Calculated properties

[DLPNO-CCSD(T)/CBS//B3LYP-D4 plus ωB97M-V/SMD solvation] Ga–As bond cleavage in Ga(OH)2(H2O)-AsH2 (a cluster model of GaAs) by OH⁻ in aqueous solution, 1 further explicit water, etchant at 1 mol/L, an alternative to the lowest path found, hydrolysis (remark: this method missed its lab check; the metal has fewer neighbors than in many solids, so may react far more easily than its film; the metal may hold too few waters; with so few waters the separated reactants lie too high, so the etchant seems too reactive; ωB97M-V's barriers on metals are below measured ones): Gibbs energy barrier at 25 °C (largest rise from the reactants or any minimum reached first) = 127.5 kJ/mol
[PBE0-D3(BJ)/SMD//B3LYP-D4] the aqueous oxidation of the Si-Si bond of Si(OSiH3)3-SiH3 (a cluster model of silicon under its native oxide) by H2O2, 3 further explicit waters, etchant at 1 mol/L, an alternative to the lowest path found, multistep oxidation (remark: this method missed its lab check): Gibbs energy barrier at 25 °C (largest rise from the reactants or any minimum reached first) = 106.4 kJ/mol
[ωB97M-V/C-PCM//B3LYP-D4] Si–Ge bond cleavage in SiH(GeH3)F-GeH3 (a cluster model of SiGe) by OH⁻ in aqueous solution, microsolvated by 3 extra waters, 1 mol/L etchant, associative route, not the most favorable path found (remark: this method missed its lab check; rough, as a constrained structure stands in for a saddle; ωB97M-V's barriers for Ge and SiGe are far above those from measured etch rates): Gibbs energy barrier at 25 °C (largest rise from the reactants or any minimum reached first) = 46.5 kJ/mol
[LC-ωPBE-D3(BJ)/SMD//B3LYP-D4] aqueous cleavage of the Si-O bond of Si(OH)2-O in the ring Si(OH)2O(SiH2O) (a cluster model of strained SiO2) by water (helped by H3PO4), 3 additional explicit water molecules, 1 M etchant, associative mechanism (remark: this method missed its lab check): Gibbs energy barrier at 25 °C (largest rise from the reactants or any minimum reached first) = 37.2 kJ/mol, log10 of the Eyring rate per bond in s⁻¹ (25 °C, 1 mol/L of etchant) = 6.3